At the PBEsol on HSE06 geometries level, Ta on Ga's site in zinc-blende GaAs in F-43m (charge +1, spin 1/2, about D2d symmetry) shows a spin population summed over all As atoms of 0.13 electrons, a spin population summed over all Ga atoms of 0.17 electrons and a spin population summed over all Ta atoms of 0.70 electrons.
At the HISS level, Ge at the Hf position in ordered Hf0.5Zr0.5O2 in Pc, no. 7 (net spin 1 μB at charge -1 and 0 μB at charge -2) (remark: one charge is never the lowest (negative U); such values missed their lab check) shows a reorganization energy in charge state -1, from the optimized geometry of charge state -2 of 1.42 eV, a Huang–Rhys factor S for relaxation in charge state -1 from the geometry of charge state -2 of 27, an effective phonon frequency ħΩ for charge state -1 in the -1/-2 configuration coordinate diagram of 47 meV, a reorganization energy in charge state -2, from the optimized geometry of charge state -1 of 1.38 eV, a Huang–Rhys factor S for relaxation in charge state -2 from the geometry of charge state -1 of 29 and an effective phonon frequency ħΩ for charge state -2 in the -1/-2 configuration coordinate diagram of 43 meV.
According to HSE06-D3(BJ)//r2SCAN+rVV10, the reaction Ni(PEt3)2* + 2 Cl* → NiCl2(PEt3)2(g) at the added Ni atom (originally bonded to 4 Cl) on NiCl2(10-14) with one added NiCl2 unit (1.44 nm² cell) (remark: not checked against measurements; another spin state is close in energy) has an energy to desorb the etch product of 1.97 eV.
At the PBE0-D3(BJ)/SMD//B3LYP-D4 with 12 explicit outer waters level, the aqueous complexation of [Hf(OH)2(H2O)6]²⁺ by C6H5NO2 yielding [Hf(C6H4NO2)(OH)(H2O)5]²⁺ + 2 H2O (ligand, in any protonation state: picolinate) (remark: not checked against measurements, and ωB97M-V/SMD's mean absolute error on binding constants is 2.5 log units) shows a logarithm of the equilibrium constant (log_10 K) at 25 °C of 7.7.